First-principles data

compound; case; method; remark; energy of substitution [eV]
C15 TiCo2; lead incorporated on the cobalt sublattice (Pb_Co), 1 of 16 replaced; SOGGA11; doubtful: the cell isn't fully relaxed; 1.65